Calculated properties

amorphous Ge40Se60 by a learned potential => mass per unit volume 4.378 g/cm^3, number density 34.490 atoms/nm³, mean coordination number ⟨r⟩ 2.802
amorphous Hf81Al19 oxide by r2SCAN+rVV10 (remark: a learned potential made the glass) => harmonic vibrational heat capacity per unit mass at 500 K 0.354 J g⁻¹ K⁻¹, harmonic vibrational heat capacity per unit mass at 600 K 0.367 J g⁻¹ K⁻¹
a-In0.63Sn0.23Si0.08W0.06O1.745 by r2SCAN+rVV10 (remark: a learned potential made the glass) => harmonic vibrational heat capacity per unit mass at 100 K 0.165 J g⁻¹ K⁻¹, harmonic vibrational heat capacity per unit mass at 150 K 0.239 J g⁻¹ K⁻¹, harmonic vibrational heat capacity per unit mass at 200 K 0.295 J g⁻¹ K⁻¹, harmonic vibrational heat capacity per unit mass at 250 K 0.338 J g⁻¹ K⁻¹, harmonic vibrational heat capacity per unit mass at 300 K 0.369 J g⁻¹ K⁻¹, harmonic vibrational heat capacity per unit mass at 400 K 0.410 J g⁻¹ K⁻¹
a-Hf0.79Y0.21OxNy (N/(N+O) = 0.44) by DFT (r2SCAN) (remark: a learned potential made the glass) => static dielectric constant 23.494